{"formula": "monoclinic Sn₂TiCa₂O₈", "sg": "C2/m", "xc": "DFT-r2SCAN", "mean on site force constant (Ca) [N/m]": 128, "mean on site force constant (Ti) [N/m]": 292, "mean on site force constant (Sn) [N/m]": 429, "mean on site force constant (O) [N/m]": 196}